* IrSc deposited on amorphous SiO2: r²SCAN with HSE06 band edges (remark: a learned potential made the glass; doubtful) p-type SBH 5.89 eV
* film of RuB2(100) on BaSi2O5(100): r²SCAN+rVV10 shortest interatomic distance across the interface 2.31 Å, interface dipole potential step ΔV 2.04 eV
* film of MgO(100) on LuNiSb(110): r²SCAN+rVV10 work of separation 0.943 J m-2, shortest interatomic distance across the interface 2.30 Å, interface dipole potential step ΔV -1.58 eV
* film of zinc-blende BN(110) on hexagonal MoTe2(0001), lattice match 2: r²SCAN+rVV10 with HSE06 band edges band offset VBM(BN) − VBM(MoTe2) -2.92 eV, band offset CBM(BN) − CBM(MoTe2) 1.67 eV
* film of Zn3P2(100) on DyNiSb(110): r²SCAN+rVV10 work of separation 1.77 J m-2, shortest interatomic distance across the interface 2.29 Å, interface dipole potential step ΔV 1.14 eV
* Cmcm Pd3Te2(110) on P-3m1 La2O3(0001): r²SCAN+rVV10 shortest interatomic distance across the interface 2.21 Å, interface dipole potential step ΔV 0.937 eV
* film of MoSi2(001) on PtAl(100): r²SCAN+rVV10 work of separation 2.58 J m-2, shortest interatomic distance across the interface 2.26 Å, contact potential difference Φ(MoSi2) − Φ(PtAl) 0.0502 eV
* film of Pb3O4(100) on AlF3(10-14): r²SCAN+rVV10 with HSE06 band edges band offset VBM(Pb3O4) − VBM(AlF3) 4.60 eV, band offset CBM(Pb3O4) − CBM(AlF3) -4.40 eV
* film of CdSnP2(100) on Ge(100), lattice match 2: r²SCAN+rVV10 shortest interatomic distance across the interface 2.37 Å
* film of Al(100) on K2HgO2(110): r²SCAN+rVV10 shortest interatomic distance across the interface 1.70 Å, interface dipole potential step ΔV 1.47 eV
* film of NiSb(10-11) on BaWO4(001): r²SCAN+rVV10 shortest interatomic distance across the interface 1.94 Å, interface dipole potential step ΔV 0.825 eV
* film of TiN(100) on Ba2In2O5(100): r²SCAN+rVV10 shortest interatomic distance across the interface 1.72 Å
* film of Pd2Ge(10-10) on Cu(110), lattice match 2: r²SCAN+rVV10 work of separation 3.13 J m-2, shortest interatomic distance across the interface 2.45 Å, contact potential difference Φ(Pd2Ge) − Φ(Cu) 0.142 eV
* film of Hf(10-10) on cubic C(100): r²SCAN+rVV10 (remark: this method failed a lab check: work of separation) work of separation 5.40 J m-2
* Pnma Fe3C(010) on R-3c Al2O3(01-12): r²SCAN+rVV10 with HSE06 band edges (remark: this method failed a lab check: a barrier's change between two metals on one substrate) n-type SBH 4.30 eV, p-type SBH 3.89 eV
* film of SrN2O6(110) on AgAlTe2(110): r²SCAN+rVV10 with HSE06 band edges band offset VBM(SrN2O6) − VBM(AgAlTe2) -4.48 eV, band offset CBM(SrN2O6) − CBM(AgAlTe2) -0.665 eV